DFT results

Formula, Case, Theory, Remark, Rising-edge energy at 0.25 Mb in the O K-edge absorption spectrum [eV], Spectral centroid E_c of the oxygen K-edge absorption in the range 528 to 548 eV [eV], Energy of the 1st of 3 peaks in the oxygen K-edge X-ray absorption spectrum [eV], O K-edge XAS peak position (peak 2 of 3) [eV], Position of the 3rd of 3 oxygen K-edge X-ray absorption peaks [eV]
low-density amorphous InGaZnO4 (4.75 g/cm³), "O atom (neighbours Ga at 1.84 Å (which has 4 O), Zn at 1.89 Å (3 O), In at 2.09 Å (4 O); 2.82 Å from the defect) at an O vacancy (charge +2; the missing O was bonded to 1 In, 1 Ga and 1 Zn; nearest metals In at 2.3 Å, Zn at 2.4 Å, Ga at 2.7 Å, Zn at 2.9 Å and Zn at 3.5 Å), broadening of 1 eV, energy axis shifted so the ZnO peak matches experiment", r²SCAN with a full core hole, such values missed their lab check; a learned potential made the glass; includes a lasting rearrangement of the glass, 532.13, 538.61, 533.4, 535.7, 537.6